First-principles data

PBE run on BaSrRu2O6 (space group Imm2) finished: ΔEf = -1.76 eV per atom